First-principles data

(111)-oriented AuCu3-type Sn3Y surface, 13.4 Å film; DFT-r2SCAN (remark: doubtful); density of states within about 0.2 eV of the Fermi level 0.519 states/eV per atom
tetragonal Al3Ru2 (space group #139), Hg_Al center (next to 6 Al and 8 Ru), 1 in 15; DFT-r2SCAN; density of states within about 0.4 eV of the Fermi level 0.280 states/eV per atom
NiAl (space group R-3m), (11-20) surface, 6.8 Å film; MACE-MPA-0 (machine-learned potential); surface energy 1.6 J/m2
monteponite (cadmium oxide); PBE+D3(BJ); density of states within about 0.2 eV of the Fermi level 0.037 states/eV per atom
TiNbN2 (space group P-6m2), (11-20) surface, 5.9 Å film; DFT-PBE; net magnetic moment 0.1 μB/atom
cubic Ir7Sc4Si6 (space group #229), Mg_Sc center, 1 in 8; PET-OMAD-S (machine-learned potential); substitution energy 1.8 eV
willemite-II Si3N4 (space group I-43d), neutral N vacancy, 28-atom cell; PBEsol+D3; net spin moment of the cell 1 μB; largest spin moment on one atom 0.201 μB
tetragonal Co2B (dicobalt boride) (space group #140), (101) slab, 8.1 Å film; revPBE; work function 4.5 eV
rutile tin dioxide, Al_Sn center, 1 in 8; DFT-PBE; lattice constant a 4.795 Å; lattice constant c 3.197 Å; mean distance from the doped site to its 6 nearest neighbours 1.968 Å; change in volume per atom -2.873 %
tetragonal Mo10TaW (space group #139); PET-OMAD-S (machine-learned potential); bulk modulus 256 GPa
monoclinic Al3Ga3PSb5 (space group #8); PBE+D3(BJ) (remark: doubtful: it includes the strain energy of another functional's geometry); energy of mixing from GaAlP2 and GaAlSb2 in the Cm structure 37.24 meV/atom
(11-20)-oriented rhombohedral AlAs2B surface (space group #160), 13.0 Å film; DFT-r2SCAN; electron affinity 4.5 eV
(100)-oriented tetragonal B2V3 surface (space group #127), 8.5 Å film; DFT-PBEsol; density of states within about 0.2 eV of the Fermi level 0.702 states/eV per atom
TiPdSi2 (space group P21/m), (100) surface, 9.7 Å film; DFT-PBE; work function 4.5 eV
HfSiO4 (space group I41/amd), (110) surface, 9.3 Å film; PET-OMat-S (machine-learned potential); surface energy 1.2 J/m2
(100)-oriented tetragonal CoCuNi surface (space group #107), 6.2 Å film; EAM (force field); surface energy 2.0 J/m2
beta′-AgZn; DFT (LDA); density of states within about 0.4 eV of the Fermi level 0.237 states/eV per atom
ScAlN2 (space group R-3m), (11-20) surface, 9.1 Å film; DFT (LDA); calculated band gap 0.8 eV
AuHf2, slab model of the (001) surface, about 12 Å thick; DFT-PBEsol; work function 4.1 eV
Ru (space group Fm-3m), (110) surface, 5.4 Å film; DFT-PBE; surface energy 2.8 J/m2
(100)-oriented orthorhombic Al2AsGaSb2 surface (space group #44), 6.4 Å film; HSE06@PBE; calculated smallest direct gap 1.113 eV
CoNiSi2 (space group P4/mmm), (110) surface, 7.8 Å film; DFT-PBEsol; surface energy 1.0 J/m2
MnCoBi4 (space group P2/m); SevenNet-l3i5 (machine-learned potential) (remark: doubtful: it relaxed to a cell whose proportions differ from the given one's by over 8%); shear modulus (Hill average) 18.51 GPa; Young's modulus (Hill average) 50.81 GPa; highest zone-centre vibration of the computed cell 195.5 cm⁻¹
monoclinic SSeSn (space group #8); PBE+D3(BJ) (remark: doubtful); mean electron effective mass 0.32 m_e
rhombohedral Ga4Li2PtRh (space group #166), In_Ga center (14-fold site), under +2% of biaxial strain in the (0001) plane ({111} on the underlying cubic axes), 1 in 16; DFT-r2SCAN; density of states within about 0.4 eV of the Fermi level 0.318 states/eV per atom
(010)-oriented MnP-type platinum silicide surface, 7.2 Å film; DFT-PBEsol; work function 4.9 eV; vs experimental value: PtSi (Pnma): work function 5.4 eV (approximate mid-value of reported values)
monoclinic Bi3SbTe6 (space group #8); PBEsol+D3(BJ) (remark: doubtful: it includes the strain energy of another functional's geometry); formation energy -0.2 eV/atom
MgZnSe2 (space group R-3m), (10-10) surface, 4.4 Å film; HSEsol; calculated band gap 0.9 eV
rhombohedral ordered Si0.5Ge0.5 (space group #160), Ge_i^0 center, 32-atom cell; DFT-PBEsol; largest shift of a host atom 0.123 Å
cubic perovskite cesium cadmium fluoride (space group #221), Cu_i^0 center, 40-atom cell, from the pure elements; DFT-PBEsol (remark: doubtful: it includes the strain energy of another functional's geometry); formation energy 4.2 eV
InGaAl4P4As2 (space group C2); DFT-PBEsol; lattice constant a 5.605 Å; lattice constant b 16.74 Å; lattice constant c 5.605 Å
TiZr (space group Pmmn); EAM (force field); volume 20 Å³/atom